Calculated properties

* FeC2 [No. 58], with the lattice vectors of FeN2: r2SCAN (remark: doubtful: it relaxed to a cell whose proportions differ from the given one's by over 8%) density of states N(E) averaged over approximately E_F ± 0.4 eV 0.550 states/eV per atom, near-E_F spin polarization -33.72 %, highest Γ-point phonon frequency of the simulation cell 1455 cm⁻¹, largest on-site spin moment 1.909 μ_B
* 1T-PdSe2 [P-3m1]: PBEsol density of states N(E) averaged over approximately E_F ± 0.4 eV 0.396 states/eV per atom, highest Γ-point phonon frequency of the simulation cell 227.6 cm⁻¹
* ScCu4Sn [No. 216]: r2SCAN density of states N(E) averaged over approximately E_F ± 0.4 eV 0.565 states/eV per atom
* AlNiPt2 [P4/mmm]: optB86b-vdW density of states N(E) averaged over approximately E_F ± 0.4 eV 0.772 states/eV per atom, near-E_F spin polarization -16.19 %, largest on-site spin moment 0.396 μ_B
* WAlS4 [No. 65]: AM05 density of states N(E) averaged over approximately E_F ± 0.4 eV 0.540 states/eV per atom
* IrRuO4 [No. 113], superlattice with a 2 + 2 repeat: LDA density of states N(E) averaged over approximately E_F ± 0.4 eV 0.464 states/eV per atom
* Ba2SrCa7Zn2 [No. 107], with the lattice vectors of Ba2SrCa7Mg2: BEEF-vdW density of states N(E) averaged over approximately E_F ± 0.4 eV 1.234 states/eV per atom
* La3Y2Si2O12 [C2/m]: r2SCAN density of states N(E) averaged over approximately E_F ± 0.4 eV 0.544 states/eV per atom, highest Γ-point phonon frequency of the simulation cell 705.0 cm⁻¹
* BaSrIn2N2 [No. 74]: PBEsol density of states N(E) averaged over approximately E_F ± 0.4 eV 0.215 states/eV per atom, G_VRH 31.52 GPa, E_VRH 80.14 GPa, highest Γ-point phonon frequency of the simulation cell 574.6 cm⁻¹, excess enthalpy over a mechanical mixture of P4/nmm SrInN and P4/nmm BaInN 15.88 meV/atom, Poisson's ratio (Voigt–Reuss–Hill average) 0.271
* Hf4AgCu [No. 123]: MS-B86bl density of states N(E) averaged over approximately E_F ± 0.4 eV 0.546 states/eV per atom
* Ba2ZnCd3Al2Si2 [No. 5]: mBEEF density of states N(E) averaged over approximately E_F ± 0.4 eV 0.294 states/eV per atom
* YSc3Al4Ge4 [No. 8]: PBEsol density of states N(E) averaged over approximately E_F ± 0.4 eV 0.338 states/eV per atom
* MnP-type PdGe [No. 62]: rSCAN density of states N(E) averaged over approximately E_F ± 0.4 eV 0.261 states/eV per atom
* Ni2Ta4S7O5 [Amm2]: MGGAC density of states N(E) averaged over approximately E_F ± 0.4 eV 0.173 states/eV per atom, largest on-site spin moment 1.021 μ_B
* paramontroseite VO2, (010) plane strained biaxially by -1.2%: PBEsol density of states N(E) averaged over approximately E_F ± 0.4 eV 0.513 states/eV per atom, near-E_F spin polarization 84.95 %, largest on-site spin moment 0.834 μ_B, energy relative to the unstrained structure 1.602 meV/atom, average in-plane normal stress (+ tensile, − compressive) -2.102 GPa
* Cu5Au [P2/m]: PBEsol density of states N(E) averaged over approximately E_F ± 0.4 eV 0.303 states/eV per atom